With optB86b-vdW, we obtain for a WSSe/WSSe bilayer whose lower layer has its Se side up and upper layer its Se side down (S-W-Se then Se-W-S from the bottom), sliding from AbA BcB to AbA CaC (under a normal load of 2 GPa, stacking sequence read from the bottom, uppercase = anion) (remark: the same calculation in r2SCAN+rVV10 missed its lab check; sensitive to the choice of valence shells) a shear soliton width (Frenkel-Kontorova model) of 3.26 nm.